Calculated properties

formula, space group, system, method, remark, calculated largest eigenvalue gap in the neighborhood of the Fermi level [eV], calculated highest occupied to lowest unoccupied eigenvalue gap [eV]
monoclinic Na2 O3 Te1, "P2_1/c, No. 14", -, DFT (r2SCAN), -, 3.690, 3.690
cubic K2 O3 Pb2, "I2_13, No. 199", -, RS-DDH, -, 2.833, 2.833
cubic Ge1 Ni2 O4, "Fd-3m, No. 227", "substitutional Au impurity at the Ge site (AuGe), on 1 of 4 sublattice sites", DFT (r2SCAN), doubtful, 0.930, 0.000
tetragonal Al1 Li1 O4 Zn2, "I-42m, No. 121", -, hybrid DFT (HSE06), -, 4.351, 4.351